DFT results

PW6B95-D3(BJ)//ωB97X-D3(BJ) predicts that the gas-phase reaction SiBr2(OCH3)2 + CH3OH → SiBr(OCH3)3 + HBr has a reaction enthalpy at 298 K of -27.0 kJ/mol.

ωB97M-V//ωB97X-D3(BJ) predicts that the gas-phase ligand exchange MoHCp(CO)3 + AlCl3 → MoCpCl(CO)3 + AlHCl2 (remark: not checked against measurements) has a reaction enthalpy at 298 K of 104.6 kJ/mol, a Gibbs energy of reaction at 100 °C and 1 bar of 102.7 kJ/mol, a Gibbs energy of reaction at 200 °C and 1 bar of 102.2 kJ/mol, a Gibbs energy of reaction at 300 °C and 1 bar of 101.7 kJ/mol and a Gibbs energy of reaction at 400 °C and 1 bar of 101.2 kJ/mol.